Computed values

When UPt$_6$Sn [P4/mmm, no. 123] is calculated with r2SCAN, the net moment is 0.24 μB/atom.